r²SCAN run on tetragonal YbPd5Al2 (I4/mmm, no. 139) finished: resistivity times mean free path along worst axis = 16.2 ×10⁻¹⁶ Ω m²
r²SCAN run on hexagonal ScTiC2 (P6_3/mmc, no. 194) finished: resistivity times mean free path along worst axis = 18.1 ×10⁻¹⁶ Ω m²